Simulation summary

Co at the coherent interface of Cu(111) with two sheets of h-BN (one solute atom per 0.66 nm², matched at 1:1 surface cells, rotated by 0°, BN strained by 0.7% and 0.7%) was studied in rev-vdW-DF2 (remark: the same calculation in r2SCAN missed its lab check; an idealized interface, with no sites tried inside the BN), where its Rice-Wang change in cleavage work per impurity atom (negative when embrittling), impurity left on the Cu side of the cleaved interface equals 0.02 eV.